According to r2SCAN molecular dynamics, the recoil ejection of HfCl from the surface of reconstructed bare monoclinic HfO2(001) with O then replaced by 2 Cl at 0.9 per nm² (single trajectory, 20.65 eV kick to the whole HfCl group along the outward normal (4 Hf-O surface bonds, Hf 1.77 Å below the topmost atom), 1.06 nm² cell at 0 K, fragment taken as the kicked atoms with the ligands they carried, less any lost on the way) (remark: may be off, as the trajectory didn't conserve energy well) has a surface-ward force on the departing fragment at 117.64 fs of 2.70 eV/Å, a surface-ward force on the departing fragment at 144.55 fs of 4.18 eV/Å, a surface-ward force on the departing fragment at 177.55 fs of 1.82 eV/Å, a surface-ward force on the departing fragment at 222.55 fs of 1.12 eV/Å and a surface-ward force on the departing fragment at 273.54 fs of 2.71 eV/Å.